DFT results

Formula, Symmetry, Method, Result, expt.
pyrite-type cobalt ditelluride, -, r²SCAN, modulus of rigidity 49.7 GPa; modulus of elasticity in tension 121 GPa; Poisson ratio 0.22; density ρ 8.05 g/cc; bulk modulus of elasticity 71.2 GPa; universal elastic anisotropy (AU) 0.00, "CoTe2 (marcasite, Pnnm): density 8 g/cm³ (from X-ray cell)"
MgNi2WO6, R3, r2SCAN+U, basal-plane hole effective mass 3.3 m_e; hole effective mass along c 47 m_e, -
Y2RuZn2, Immm, r²SCAN, mean imaginary part of the interband dielectric function from 800 to 2500 nm 35, -
Mg4GaGe3, Pmm2, r²SCAN, main component Vzz of the EFG tensor at Ga -2.33 ×10²¹ V/m²; Ga quadrupolar asymmetry parameter ηQ 0.23; absolute value of the nuclear quadrupole coupling constant of gallium 9.65 MHz; highest nuclear quadrupole resonance frequency of gallium 4.87 MHz, -
Sr3MgAl, Cmcm, r²SCAN, formation energy from the elements -0.08 eV per atom, -
Cu2PdAl, F-43m, r²SCAN, interband ε2 at 0.5 eV 7.5; interband ε2 at 0.75 eV 2.4; interband ε2 at 1 eV 1.3; interband ε2 at 1.25 eV 0.80; interband ε2 at 1.5 eV 0.53; interband ε2 at 2 eV 2.0, -
NaP5, Pnma, r2SCAN shifted to the HSE06 gap, "static refractive index n(0) 2.93; high-frequency relative permittivity 8.60; n(589 nm) 3.37; optical anisotropy Δn in the long-wavelength limit 0.236; birefringence at 589 nm 0.320; E_onset (direct absorption, α = 1/μm) 2.28 eV", -
Mg3Au2Al7, R-3m, r²SCAN, bare Drude plasma energy 6.05 eV; unscreened plasma energy (minimum over polarisation directions) 3.46 eV; lowest plasmon frequency 14.50 eV; plasmonic figure of merit −ε′/ε″ at 633 nm 0.75; solar energy absorption of an opaque layer 22 %; visible light transmittance of a 10 nm film 11 %, -
SiSe2, P21/c, r2SCAN+rVV10 shifted to the HSE06 gap, refractive index at 589 nm for light polarized nearly perpendicular to the ab plane 2.36; principal refractive index at 589 nm (8° from a) 2.46; nb(589 nm) 2.53, -
Pd6Ge2As, P-62m, r²SCAN, main component Vzz of the EFG tensor at Ge 8.30 ×10²¹ V/m²; Ge quadrupolar asymmetry parameter ηQ 0.00; absolute value of the nuclear quadrupole coupling constant of germanium 39.4 MHz; highest nuclear quadrupole resonance frequency of germanium 6.56 MHz; main component Vzz of the EFG tensor at As -1.25 ×10²¹ V/m²; As quadrupolar asymmetry parameter ηQ 0.00, -
Zr5Mn4In, P4/mmm, r²SCAN, main component Vzz of the EFG tensor at In -12.1 ×10²¹ V/m²; In quadrupolar asymmetry parameter ηQ 0.00; absolute value of the nuclear quadrupole coupling constant of indium 226 MHz; highest nuclear quadrupole resonance frequency of indium 37.6 MHz, -
NiGaSb, F-43m, r²SCAN, occupied Sb 5s band center relative to the Fermi level -10.11 eV; number of 5p electrons per antimony atom in filled states 3.3; occupied Sb 5p band center relative to the Fermi level -4.34 eV, -